DFT results

[HSE06] monoclinic hafnium dioxide, substitutional tantalum on the hafnium site paired with substitutional lanthanum on the hafnium site, charge -1, spin 1/2, about C1 symmetry, nucleus: Ta with 7 O at 1.98 to 2.25 Å, part of the defect and with the most spin (remark: transition-metal guests' couplings missed their lab check; much of the isotropic part may be the PAW potential's error; the PAW potential made test molecules' isotropic parts too large; the orbital term is left out, and may be large; the isotropic part lacks core polarization; in a test radical the isotropic part was over 25% off the all-electron value): ¹⁸¹Ta isotropic hyperfine constant a = -458 MHz
[PBEsol on HSE06 geometries] HfZrO4 (Pc), Al on Zr's site next to Ta on Hf's site, polar orthorhombic phase, Hf and Zr in alternate (001) planes, charge +1, spin 1/2, about C1 symmetry, nucleus: Ta with 7 O at 1.93 to 2.22 Å, part of the defect, 3.25 Å from the atom with the most spin (remark: transition-metal guests' couplings missed their lab check; a lower, rearranged state exists; the PAW potential made test molecules' isotropic parts too large; the isotropic part lacks core polarization): ¹⁸¹Ta isotropic hyperfine constant a = -5.78 MHz
[PBEsol on HSE06 geometries] monoclinic zirconium oxide (P21/c), hydrogen in an interstitial position paired with substitutional tantalum on the zirconium site, charge +1, spin 1/2, about C1 symmetry, nucleus: Ta with 7 O at 2.06 to 2.20 Å and 1 H at 2.36 Å, part of the defect and with the most spin (remark: transition-metal guests' couplings missed their lab check; this charge is never the stable one; much of the isotropic part may be the PAW potential's error; the PAW potential made test molecules' isotropic parts too large; the orbital term is left out, and may be large; the isotropic part lacks core polarization): ¹⁸¹Ta isotropic hyperfine constant a = -235 MHz